Task: estimate the DFT (r2SCAN) result for CaGeN [No. 166].
Answer: density 3.87 g/cm³, energy above competing phases 84 meV/atom and cohesive energy 4.31 eV/atom

Task: estimate the DFT (r2SCAN) result for rock-salt LaSe.
Answer: density 6.36 g/cm³, energy above competing phases -114 meV/atom, cohesive energy 5.49 eV/atom and states at Fermi level 0.64 per eV per atom
When it is measured, the cohesive energy is 1062 kJ/mol, or 5.503 eV per atom (extrapolated to 0 K from high temperature, Knudsen effusion mass spectrometry).

Task: estimate the r²SCAN+U result for Ba24NiV7O40 [No. 119].
Answer: density 5.74 g/cm³ and energy above competing phases 32 meV/atom

Q: What does r²SCAN+rVV10 give for Sc5Ge2Te2 [No. 64]?
A: The density is 5.32 g/cm³, the energy above competing phases is 25 meV/atom, the cohesive energy is 4.92 eV/atom and the states at Fermi level is 0.70 per eV per atom.

Task: estimate the DFT (r2SCAN) result for CoTh2N3 [No. 71].
Answer: density 11.10 g/cm³, energy above competing phases -2 meV/atom, cohesive energy 6.60 eV/atom and states at Fermi level 0.20 per eV per atom

Task: estimate the DFT (r2SCAN) result for Ta2AlC MAX phase (spin polarization neglected).
Answer: density 11.67 g/cm³, cohesive energy 7.37 eV/atom and states at Fermi level 0.312 per eV per atom
When Ta2AlC (P63/mmc) is measured, the density is 11.46 g/cm³.

Task: estimate the r²SCAN+rVV10 result for TaSbO4 [Pbcn].
Answer: density 7.35 g/cm³, energy above competing phases 143 meV/atom and cohesive energy 6.08 eV/atom
In the lab, TaSbO4 (stibiotantalite, Pna21) shows a density of 7.5 g/cm³.

Q: What does DFT (r2SCAN) give for Sm3SbO7 [Cmcm]?
A: The density is 7.34 g/cm³ and the energy above competing phases is -66 meV/atom.

Task: estimate the DFT (r2SCAN) result for cuprite (Cu2O).
Answer: density 6.20 g/cm³, energy above competing phases 26 meV/atom and cohesive energy 4.02 eV/atom
Experimentally, Cu2O (Pn-3m) has a density of 6 g/cm³ (cubic, 298 K) and a cohesive energy of 3.77 eV per atom (heats of formation).

Task: estimate the r²SCAN+rVV10 result for Na3SnF7 [No. 8].
Answer: density 3.69 g/cm³, energy above competing phases 27 meV/atom and cohesive energy 4.13 eV/atom

Task: estimate the r²SCAN+rVV10 result for Rb3K3Zn4Sn3Se13 [R3m].
Answer: density 3.62 g/cm³, energy above competing phases 54 meV/atom and cohesive energy 3.15 eV/atom
Measurements on Rb3K3Zn4Sn3Se13 (trigonal) find a density of 3.435 g/cm³ (single crystal, calculated from X-ray cell).

Task: estimate the r²SCAN+rVV10 result for Sr3Ir2O7 [P2/c].
Answer: density 8.02 g/cm³, energy above competing phases 28 meV/atom and cohesive energy 5.49 eV/atom

Q: What does DFT (r2SCAN) give for Au2CdSn [P21/m]?
A: The density is 12.22 g/cm³, the energy above competing phases is 36 meV/atom, the cohesive energy is 2.93 eV/atom and the states at Fermi level is 0.33 per eV per atom.

Q: What does DFT (r2SCAN) give for RuBe3Cd4Sn8P16 [I-4]?
A: The density is 4.59 g/cm³, the energy above competing phases is 94 meV/atom, the cohesive energy is 3.37 eV/atom and the states at Fermi level is 0.13 per eV per atom.

Q: What does r²SCAN+rVV10 give for HfZr2O [Pnna]?
A: The density is 8.87 g/cm³, the energy above competing phases is 22 meV/atom, the cohesive energy is 6.89 eV/atom and the states at Fermi level is 0.42 per eV per atom.

Q: What does DFT (r2SCAN) give for La2RhZn [No. 11]?
A: The density is 7.16 g/cm³, the energy above competing phases is 20 meV/atom, the cohesive energy is 4.26 eV/atom and the states at Fermi level is 0.69 per eV per atom.

Task: estimate the DFT (r2SCAN) result for Y3Ni7Ge4 [No. 12].
Answer: density 7.58 g/cm³, energy above competing phases 43 meV/atom, cohesive energy 4.92 eV/atom and states at Fermi level 0.62 per eV per atom

Task: estimate the DFT (r2SCAN) result for Y2ScRu [No. 62].
Answer: density 5.36 g/cm³, energy above competing phases 21 meV/atom, cohesive energy 4.96 eV/atom and states at Fermi level 0.55 per eV per atom

Task: estimate the r²SCAN+rVV10 result for Ge2Se3 [R-3m].
Answer: density 5.73 g/cm³, energy above competing phases 75 meV/atom, cohesive energy 3.44 eV/atom and states at Fermi level 0.44 per eV per atom

Task: estimate the DFT (r2SCAN) result for KCd4As3 [R-3m].
Answer: density 5.61 g/cm³, energy above competing phases -26 meV/atom, cohesive energy 2.07 eV/atom and states at Fermi level 0.01 per eV per atom

Q: What does DFT (r2SCAN) give for HfNbSb [No. 139]?
A: The density is 10.42 g/cm³, the energy above competing phases is -12 meV/atom, the cohesive energy is 5.60 eV/atom and the states at Fermi level is 0.51 per eV per atom.

Task: estimate the DFT (r2SCAN) result for CdHf2N3 [Pnma].
Answer: density 11.64 g/cm³, energy above competing phases 276 meV/atom, cohesive energy 5.88 eV/atom and states at Fermi level 0.18 per eV per atom

Q: What does r²SCAN+U give for Ca3Cr2Si3O12 [Ia-3d]?
A: The density is 3.84 g/cm³ and the energy above competing phases is -31 meV/atom.
When it is measured, the density is 3.9 g/cm³ (uvarovite, 298 K).

Task: estimate the DFT (r2SCAN) result for Al2Ge2O7 [C2/c].
Answer: density 4.10 g/cm³, energy above competing phases 28 meV/atom and cohesive energy 5.64 eV/atom